Calculated properties

formula	system	functional	remark	trap energy E$_{T}$ − E$_{V}$ for the 0/-1 transition, referenced to the Si valence band [eV]
SiO2 on Si(001)	Si dangling bond (backed by three Si, a model of the Pb1 centre) near the interface, 0.7 Å into the Si from interface 2	r2SCAN	one site in one model; the same calculation in HSE06 failed its lab check	0.69